First-principles data

compound & space group & system & functional & remark & ΔE$_{sub}$ [eV] \\
\hline
cubic perovskite BaMoO$_{3}$ & Pm$\bar{3}$m & Cd-on-Mo substitution, 1-in-8 replacement & AM05 & doubtful: it includes the strain energy of another functional's geometry & 2.56 \\
iron aluminum silicide Fe$_{14}$AlSi & P4/mmm & Cr-on-Fe substitution (site 3 of 5), 1-in-28 replacement & GGA-PBEsol & doubtful & 0.20 \\
chalcopyrite AgInS$_{2}$ & I$\bar{4}$2d & Rh-on-Ag substitution, 1-in-8 replacement & r²SCAN & - & 1.43 \\
CoGa$_{4}$Al intermetallic & I4/mcm & Pb-on-Al substitution, 1-in-4 replacement & r²SCAN & - & 1.61 \\
tetragonal scheelite BiVO$_{4}$ & - & P-on-Bi substitution, 1-in-4 replacement & optB88-vdW & doubtful: it includes the strain energy of another functional's geometry & 1.58 \\
HfGa$_{7}$ intermetallic & Fm$\bar{3}$m & Pb-on-Ga substitution (next to 12 Ga), 1-in-28 replacement & HSE & doubtful: it includes the strain energy of another functional's geometry & 0.78 \\
tantalum niobium carbide TaNb$_{2}$C$_{2}$ & R$\bar{3}$m & Sc-on-Nb substitution, 1-in-14 replacement & HSE & - & -0.19 \\
Pb3SnSe2Te2 & P4mm & In substituting for Sn, 1 in 4 & DFT-LDA & doubtful: it includes the strain energy of another functional's geometry & 0.21 \\
GeSi$_{4}$O$_{10}$ & Cm & F-on-O substitution (site 3 of 7), 1-in-20 replacement & GGA-PBEsol & - & 2.88 \\
Y2PtSi3 & P6/mmm & Zn substituting for Si, 1 in 12 & r²SCAN+SOC & - & 0.74 \\
indium gallium aluminum phosphide In$_{3}$Ga$_{3}$Al$_{2}$P$_{8}$ & P222 & Zn-on-Al substitution, 1-in-4 replacement & r²SCAN+SOC & - & 1.49 \\
Pt$_{3}$Au$_{2}$ intermetallic & P$\bar{3}$m1 & Cu-on-Au substitution, 1-in-14 replacement & HSE & doubtful: it includes the strain energy of another functional's geometry & -0.64 \\
hafnium selenide HfSe$_{3}$ & P2$_{1}$/m & Rh-on-Hf substitution, 1-in-8 replacement & HSE06+D3(BJ) & doubtful: it includes the strain energy of another functional's geometry & 5.03 \\
γ-CuTi-type TiAg & - & Ta-on-Ti substitution, 1-in-16 replacement & PET-MAD-S 1.6 (machine-learned potential) & - & 0.42 \\
double perovskite Ca$_{2}$OsInO$_{6}$ & - & Ga-on-In substitution, 1-in-4 replacement & SevenNet-0+D3(BJ) (machine-learned potential) & not the ground state & -0.44 \\
ZrTaIr$_{2}$ intermetallic & P4/mmm & Au-on-Ir substitution, 1-in-16 replacement & r²SCAN+rVV10 & - & 1.20 \\
zirconium titanium telluride ZrTiTe$_{4}$ & P2/m & Sn-on-Ti substitution, 1-in-4 replacement & rVV10 & - & 1.89 \\
NiAgCu$_{2}$In$_{8}$ intermetallic & C222 & Li-on-Cu substitution (next to 8 In and 2 Ni), 1-in-6 replacement & GGA-PBEsol & - & -0.37 \\
V$_{4}$Cr$_{3}$Ir intermetallic & P4/mmm & Zr-on-vanadium substitution, 1-in-16 replacement & DFT-LDA & doubtful: it includes the strain energy of another functional's geometry & 1.17 \\
LiBi & P4/mmm & Sn substituting for Bi, 1 in 16 & AM05 & doubtful: it includes the strain energy of another functional's geometry & 0.21 \\
A15 Mo$_{3}$Ge & - & Zn-on-Ge substitution, 1-in-8 replacement & DFT-LDA & doubtful: it includes the strain energy of another functional's geometry & 0.31 \\
platinum germanide Pt$_{3}$Ge$_{2}$ & Cmcm & Re-on-Pt substitution (10-fold site), 1-in-18 replacement & MACE-MPA-0 (machine-learned potential) & - & 1.64 \\
Hg2Zn3S4Se & Cm & P substituting for S (site 3 of 4), 1 in 20 & optPBE-vdW & doubtful: it includes the strain energy of another functional's geometry & 1.86 \\
copper indium aluminum oxide Cu$_{2}$InAlO$_{4}$ & P2/m & N-on-O substitution (next to 1 Al, 1 Cu and 2 In), 1-in-16 replacement & MACE-MPA-0 (machine-learned potential) & - & 3.83 \\